DFT results

Formula & Space group & Case & Theory & Remark & Electron effective mass [m_0] \\
\hline
BaCaSn2O6 & Imm2 & - & RPBE & - & 0.34 \\
Lu1 O4 Ta1 & P-4m2, tetragonal & - & LDA & doubtful & 0.65 \\
O2 Pb1 Se1 Zr1 & P4/mmm, tetragonal & at 6 GPa & PBE & - & 0.13 \\
Mo3 Se3 Te5 W1 & P3m1, trigonal & +2.25% shear strain between [1-100] and [0001] & LDA & - & 0.47 \\